First-principles data

With r²SCAN+rVV10, we obtain for trimethoxy(propyl)silane adsorbed on OH/NH-covered β-Si₃N₄(0001), with 6.0 OH nm⁻² and 6.0 NH nm⁻² (in-plane cell area 1.50 nm²) (remark: the slab has a lower form) a shift in the slab cell's dipole moment caused by adsorption (positive end towards vacuum counted as positive) of 0.77 e Å and a zero-point correction to the adsorption energy, ΔE_ZPE of 0.05 eV.
With r²SCAN+rVV10, we obtain for NH3 adsorbed on a full inhibitor layer of butanethiol (bound by BuSH → C4H9S* + ½ H2; 5.7 per nm²) on bare Ru(0001) (1.57 nm² cell) (remark: includes a rearrangement of the surface) a shift in the slab cell's dipole moment caused by adsorption (positive end towards vacuum counted as positive) of 0.18 e Å, a ΔΦ_ads of -0.23 eV, a zero-point correction to the adsorption energy, ΔE_ZPE of 0.13 eV and a harmonic entropy change of adsorption, ΔS_ads(250 °C, 1 bar) of -156 J/(mol K).